At the rVV10 level, orthorhombic GeS (remark: without LO-TO splitting) shows a highest zone-center phonon of 308 cm-1.
According to SevenNet-l3i5 (machine-learned potential), Ta2Fe in P-3m1 (P = 2.5 GPa) (remark: without LO-TO splitting) has a highest zone-center phonon of 251 cm-1.